r²SCAN+rVV10 run on cubic Al4Sb3As [P-43m], hafnium replacing aluminum (HfAl), chemically ordered alloy finished: Bader charge of the Hf atom (defect charge +1) = 1.69 e